DFT results

scalar-relativistic MP2 run on Mn–Mo pair (neutral atoms, isolated), lowest-energy state found, zero impact parameter, as a function of c.m. collision energy (remark: not checked against measurements; far from CCSD(T), as second order isn't enough) finished: distance of closest approach at 3 eV = 1.340 Å, distance of closest approach at 10 eV = 1.287 Å, distance of closest approach at 30 eV = 1.176 Å
scalar-relativistic PBE0 run on Y–Mo pair (neutral atoms, isolated), lowest-energy state found, zero impact parameter, as a function of c.m. collision energy (remark: not checked against measurements) finished: distance of closest approach at 1000 eV = 0.656 Å, distance of closest approach at 3000 eV = 0.4679 Å
scalar-relativistic PBE0 run on Ca–Mo pair (neutral atoms, isolated), lowest-energy state found, zero impact parameter, as a function of c.m. collision energy (remark: not checked against measurements) finished: distance of closest approach at 1000 eV = 0.570 Å, distance of closest approach at 3000 eV = 0.3906 Å
scalar-relativistic LDA run on Mg–Sr pair (neutral atoms, isolated), lowest-energy state found, zero impact parameter, as a function of c.m. collision energy (remark: not checked against measurements) finished: distance of closest approach at 1000 eV = 0.4911 Å, distance of closest approach at 3000 eV = 0.3202 Å
scalar-relativistic Hartree-Fock run on an isolated pair of neutral B and Se atoms, lowest electronic state found, head-on collision, by centre-of-mass energy (remark: not checked against measurements) finished: distance of closest approach at 1 eV = 1.379 Å, distance of closest approach at 3 eV = 1.324 Å, distance of closest approach at 10 eV = 1.200 Å, distance of closest approach at 30 eV = 1.021 Å, distance of closest approach at 100 eV = 0.762 Å, distance of closest approach at 300 eV = 0.542 Å
scalar-relativistic ωB97M-V run on Pd–Hg pair (neutral atoms, isolated), lowest-energy state found, zero impact parameter, as a function of c.m. collision energy (remark: not checked against measurements) finished: distance of closest approach at 1 eV = 2.140 Å, distance of closest approach at 3 eV = 1.998 Å, distance of closest approach at 10 eV = 1.780 Å, distance of closest approach at 30 eV = 1.543 Å, distance of closest approach at 100 eV = 1.258 Å, distance of closest approach at 300 eV = 0.998 Å
scalar-relativistic ωB97M-V run on Cu–Ru pair (neutral atoms, isolated), lowest-energy state found, zero impact parameter, as a function of c.m. collision energy (remark: not checked against measurements) finished: distance of closest approach at 1 eV = 1.820 Å, distance of closest approach at 3 eV = 1.714 Å, distance of closest approach at 10 eV = 1.521 Å, distance of closest approach at 30 eV = 1.293 Å, distance of closest approach at 100 eV = 1.041 Å, distance of closest approach at 300 eV = 0.817 Å
scalar-relativistic CCSD(T) run on Ga–Au pair (neutral atoms, isolated), lowest-energy state found, zero impact parameter, as a function of c.m. collision energy (remark: not checked against measurements) finished: distance of closest approach at 1 eV = 1.818 Å, distance of closest approach at 3 eV = 1.744 Å, distance of closest approach at 10 eV = 1.594 Å, distance of closest approach at 30 eV = 1.396 Å, distance of closest approach at 100 eV = 1.148 Å, distance of closest approach at 300 eV = 0.909 Å
scalar-relativistic r2SCAN run on Ne–Cs pair (neutral atoms, isolated), lowest-energy state found, zero impact parameter, as a function of c.m. collision energy (remark: not checked against measurements) finished: distance of closest approach at 1 eV = 2.278 Å, distance of closest approach at 3 eV = 1.980 Å, distance of closest approach at 10 eV = 1.631 Å, distance of closest approach at 30 eV = 1.297 Å, distance of closest approach at 100 eV = 0.988 Å, distance of closest approach at 300 eV = 0.754 Å
scalar-relativistic Hartree-Fock run on an isolated pair of neutral C and Hf atoms, lowest electronic state found, head-on collision, by centre-of-mass energy (remark: not checked against measurements) finished: distance of closest approach at 300 eV = 0.637 Å, distance of closest approach at 1000 eV = 0.4355 Å, distance of closest approach at 3000 eV = 0.2888 Å
scalar-relativistic CCSD(T) run on He–Zn pair (neutral atoms, isolated), lowest-energy state found, zero impact parameter, as a function of c.m. collision energy (remark: not checked against measurements) finished: distance of closest approach at 1000 eV = 0.2253 Å, distance of closest approach at 3000 eV = 0.126 Å
scalar-relativistic LDA run on He–Ca pair (neutral atoms, isolated), lowest-energy state found, zero impact parameter, as a function of c.m. collision energy (remark: not checked against measurements) finished: distance of closest approach at 1 eV = 1.787 Å, distance of closest approach at 3 eV = 1.458 Å, distance of closest approach at 10 eV = 1.145 Å, distance of closest approach at 30 eV = 0.846 Å, distance of closest approach at 100 eV = 0.555 Å, distance of closest approach at 300 eV = 0.3658 Å
scalar-relativistic Hartree-Fock run on Cl–Cd pair (neutral atoms, isolated), lowest-energy state found, zero impact parameter, as a function of c.m. collision energy (remark: not checked against measurements) finished: distance of closest approach at 1 eV = 1.886 Å, distance of closest approach at 3 eV = 1.783 Å, distance of closest approach at 10 eV = 1.589 Å, distance of closest approach at 30 eV = 1.346 Å, distance of closest approach at 100 eV = 1.048 Å, distance of closest approach at 300 eV = 0.809 Å
scalar-relativistic PBE0 run on Fe–Nb pair (neutral atoms, isolated), lowest-energy state found, zero impact parameter, as a function of c.m. collision energy (remark: not checked against measurements) finished: distance of closest approach at 1000 eV = 0.593 Å, distance of closest approach at 3000 eV = 0.413 Å
scalar-relativistic MP2 run on Mo–Ba pair (neutral atoms, isolated), lowest-energy state found, zero impact parameter, as a function of c.m. collision energy (remark: not checked against measurements) finished: distance of closest approach at 10 eV = 1.732 Å, distance of closest approach at 30 eV = 1.514 Å, distance of closest approach at 100 eV = 1.238 Å, distance of closest approach at 300 eV = 0.976 Å, distance of closest approach at 1000 eV = 0.714 Å, distance of closest approach at 3000 eV = 0.514 Å
scalar-relativistic ωB97M-V run on an isolated pair of neutral H and Au atoms, lowest electronic state found, head-on collision, by centre-of-mass energy (remark: not checked against measurements) finished: distance of closest approach at 1 eV = 1.102 Å, distance of closest approach at 3 eV = 1.040 Å, distance of closest approach at 10 eV = 0.911 Å, distance of closest approach at 30 eV = 0.744 Å, distance of closest approach at 100 eV = 0.545 Å, distance of closest approach at 300 eV = 0.3765 Å
scalar-relativistic ωB97M-V run on an isolated pair of neutral N and Ar atoms, lowest electronic state found, head-on collision, by centre-of-mass energy (remark: not checked against measurements) finished: distance of closest approach at 1 eV = 2.145 Å, distance of closest approach at 3 eV = 1.741 Å, distance of closest approach at 10 eV = 1.207 Å, distance of closest approach at 30 eV = 0.972 Å, distance of closest approach at 100 eV = 0.748 Å, distance of closest approach at 300 eV = 0.536 Å
scalar-relativistic LDA run on an isolated pair of neutral Ne and Ga atoms, lowest electronic state found, head-on collision, by centre-of-mass energy (remark: not checked against measurements) finished: distance of closest approach at 1000 eV = 0.4231 Å, distance of closest approach at 3000 eV = 0.2778 Å
scalar-relativistic Hartree-Fock run on an isolated pair of neutral Ca and Sr atoms, lowest electronic state found, head-on collision, by centre-of-mass energy (remark: not checked against measurements) finished: distance of closest approach at 1 eV = 3.085 Å, distance of closest approach at 3 eV = 2.520 Å, distance of closest approach at 10 eV = 1.909 Å, distance of closest approach at 30 eV = 1.493 Å, distance of closest approach at 100 eV = 1.109 Å, distance of closest approach at 300 eV = 0.824 Å
scalar-relativistic CCSD(T) run on He–Sr pair (neutral atoms, isolated), lowest-energy state found, zero impact parameter, as a function of c.m. collision energy (remark: not checked against measurements) finished: distance of closest approach at 1 eV = 2.001 Å, distance of closest approach at 3 eV = 1.623 Å, distance of closest approach at 10 eV = 1.272 Å, distance of closest approach at 30 eV = 0.951 Å, distance of closest approach at 100 eV = 0.647 Å, distance of closest approach at 300 eV = 0.4363 Å
scalar-relativistic CCSD(T) run on Be–B pair (neutral atoms, isolated), lowest-energy state found, zero impact parameter, as a function of c.m. collision energy (remark: not checked against measurements) finished: distance of closest approach at 1000 eV = 0.1447 Å, distance of closest approach at 3000 eV = 0.0666 Å
scalar-relativistic CCSD(T) run on an isolated pair of neutral Si and Rb atoms, lowest electronic state found, head-on collision, by centre-of-mass energy (remark: not checked against measurements) finished: distance of closest approach at 1 eV = 2.269 Å, distance of closest approach at 3 eV = 2.014 Å, distance of closest approach at 10 eV = 1.656 Å, distance of closest approach at 30 eV = 1.352 Å, distance of closest approach at 100 eV = 1.033 Å, distance of closest approach at 300 eV = 0.744 Å
scalar-relativistic ωB97M-V run on As–Xe pair (neutral atoms, isolated), lowest-energy state found, zero impact parameter, as a function of c.m. collision energy (remark: not checked against measurements) finished: distance of closest approach at 1 eV = 2.750 Å, distance of closest approach at 3 eV = 2.191 Å, distance of closest approach at 10 eV = 1.829 Å, distance of closest approach at 30 eV = 1.528 Å, distance of closest approach at 100 eV = 1.197 Å, distance of closest approach at 300 eV = 0.923 Å
scalar-relativistic LDA run on an isolated pair of neutral Mn and Y atoms, lowest electronic state found, head-on collision, by centre-of-mass energy (remark: not checked against measurements) finished: distance of closest approach at 1 eV = 1.597 Å, distance of closest approach at 3 eV = 1.528 Å, distance of closest approach at 10 eV = 1.391 Å, distance of closest approach at 30 eV = 1.219 Å, distance of closest approach at 100 eV = 0.997 Å, distance of closest approach at 300 eV = 0.797 Å
scalar-relativistic MP2 run on P–Tc pair (neutral atoms, isolated), lowest-energy state found, zero impact parameter, as a function of c.m. collision energy (remark: not checked against measurements) finished: distance of closest approach at 1000 eV = 0.532 Å, distance of closest approach at 3000 eV = 0.3615 Å
scalar-relativistic MP2 run on an isolated pair of neutral Fe and In atoms, lowest electronic state found, head-on collision, by centre-of-mass energy (remark: not checked against measurements) finished: distance of closest approach at 1 eV = 2.080 Å, distance of closest approach at 3 eV = 1.893 Å, distance of closest approach at 100 eV = 1.099 Å, distance of closest approach at 300 eV = 0.844 Å
scalar-relativistic Hartree-Fock run on F–Hg pair (neutral atoms, isolated), lowest-energy state found, zero impact parameter, as a function of c.m. collision energy (remark: not checked against measurements) finished: distance of closest approach at 1 eV = 1.710 Å, distance of closest approach at 3 eV = 1.598 Å, distance of closest approach at 10 eV = 1.416 Å, distance of closest approach at 30 eV = 1.214 Å, distance of closest approach at 100 eV = 0.962 Å, distance of closest approach at 300 eV = 0.733 Å
scalar-relativistic LDA run on Mg–Y pair (neutral atoms, isolated), lowest-energy state found, zero impact parameter, as a function of c.m. collision energy (remark: not checked against measurements) finished: distance of closest approach at 1000 eV = 0.4942 Å, distance of closest approach at 3000 eV = 0.3226 Å
scalar-relativistic ωB97M-V run on Pd–Tl pair (neutral atoms, isolated), lowest-energy state found, zero impact parameter, as a function of c.m. collision energy (remark: not checked against measurements; lacks spin-orbit coupling, which matters here) finished: distance of closest approach at 1 eV = 2.053 Å, distance of closest approach at 3 eV = 1.948 Å, distance of closest approach at 10 eV = 1.763 Å, distance of closest approach at 30 eV = 1.542 Å, distance of closest approach at 100 eV = 1.265 Å, distance of closest approach at 300 eV = 1.007 Å
scalar-relativistic ωB97M-V run on Mn–Cd pair (neutral atoms, isolated), lowest-energy state found, zero impact parameter, as a function of c.m. collision energy (remark: not checked against measurements) finished: distance of closest approach at 1000 eV = 0.607 Å, distance of closest approach at 3000 eV = 0.4288 Å
scalar-relativistic LDA run on neutral Mo atom interacting with a second neutral Mo atom in vacuum, lowest-energy state found, zero impact parameter, as a function of c.m. collision energy (remark: not checked against measurements) finished: distance of closest approach at 1000 eV = 0.669 Å, distance of closest approach at 3000 eV = 0.4749 Å
scalar-relativistic LDA run on an isolated pair of neutral H and Al atoms, lowest electronic state found, head-on collision, by centre-of-mass energy (remark: not checked against measurements) finished: distance of closest approach at 1 eV = 1.068 Å, distance of closest approach at 3 eV = 0.992 Å, distance of closest approach at 10 eV = 0.832 Å, distance of closest approach at 30 eV = 0.617 Å, distance of closest approach at 100 eV = 0.3634 Å, distance of closest approach at 300 eV = 0.212 Å